When Ba6 In4 Mg19 (F-43m, cubic) (pair: In Mg) is calculated with a learned potential, in random cells that it relaxed and DFT didn't, the ordering energy by a learned potential, in cells that it relaxed and DFT didn't is 4 meV per atom.
When YCoNi3B (P6/mmm) (pair: Co Ni) is calculated with a learned potential, in random cells that it relaxed and DFT didn't, the ordering energy by a learned potential, in cells that it relaxed and DFT didn't is -27 meV per atom.
When Fe2TiAl (Fm-3m) (pair: Al Fe) is calculated with a learned potential, in random cells that it relaxed and DFT didn't, the ordering energy by a learned potential, in cells that it relaxed and DFT didn't is 167 meV per atom.
When Cs1 O6 Ta1 W1 (P4_122, tetragonal) (pair: Ta W) is calculated with a learned potential, in random cells that it relaxed and DFT didn't, the ordering energy by a learned potential, in cells that it relaxed and DFT didn't is -1 meV per atom.
We ran a learned potential, in random cells that it relaxed and DFT didn't on Ag1 Mo1 S4 Ta1 (Cmcm, orthorhombic) (pair: Mo Ta) and found that its ordering energy by a learned potential, in cells that it relaxed and DFT didn't is 12 meV per atom.
When Ge1 Mn1 Sr1 (P4/nmm, tetragonal) (pair: Ge Mn) is calculated with a learned potential, in random cells that it relaxed and DFT didn't, the ordering energy by a learned potential, in cells that it relaxed and DFT didn't is 285 meV per atom.
When TaPd2Cu (I4/mmm) (pair: Cu Pd) is calculated with a learned potential, in random cells that it relaxed and DFT didn't, the ordering energy by a learned potential, in cells that it relaxed and DFT didn't is 55 meV per atom.
We ran a learned potential, in random cells that it relaxed and DFT didn't on LiNbO3-type ZnTiO3 (R3c) (pair: Ti Zn) and found that its ordering energy by a learned potential, in cells that it relaxed and DFT didn't is 40 meV per atom.
We ran a learned potential, in random cells that it relaxed and DFT didn't on Ga4 Y1 Zr1 (I-4m2, tetragonal) (pair: Y Zr) and found that its ordering energy by a learned potential, in cells that it relaxed and DFT didn't is -2 meV per atom.
We ran a learned potential, in random cells that it relaxed and DFT didn't on Ba1 Ca4 In1 Pt2 (I4/mcm, tetragonal) (pair: Ba Ca) and found that its ordering energy by a learned potential, in cells that it relaxed and DFT didn't is -21 meV per atom.
We ran a learned potential, in random cells that it relaxed and DFT didn't on LiMgTiTaO6 (R3) (pair: Li Mg) and found that its ordering energy by a learned potential, in cells that it relaxed and DFT didn't is 2 meV per atom.